1. Na2HgBr2I2 (P1, triclinic), keeping the Ag2HgBr2I2 lattice: HSE03+SOC calculated band gap 2.8 eV
2. WMo2STe2Se3 (Cm, monoclinic): rVV10 formation energy -0.5 eV per atom
3. MgIn2O4 (Fd-3m, cubic), keeping the CdIn2O4 lattice: hybrid DFT (HSE06) calculated smallest direct gap 3.052 eV
4. K2ZnGeCl6 (R3, rhombohedral), +3% equibiaxial strain in (10-10): PET-OMAD-S (machine-learned potential) (remark: without LO-TO splitting) highest zone-center phonon frequency 346 cm⁻¹
5. Ba4Cd2BiAs3 (Cm, monoclinic): PBE0 calculated band gap 1.1 eV
6. ordered In0.2Al0.8N (R-3m, rhombohedral), at 12 GPa: PET-MAD-S 1.6+D3(BJ) (machine-learned potential) volume 9 Å³ per atom
7. MgCu2ZrTe4 (I-42m, tetragonal): PET-OMat-S (machine-learned potential) (remark: without LO-TO splitting) highest zone-center phonon frequency 241 cm⁻¹
8. β-CoGa: MS-PBEl density of states within about 0.2 eV of the Fermi level 0.623 states/eV per atom, mean Fermi velocity 2.419 10⁵ m/s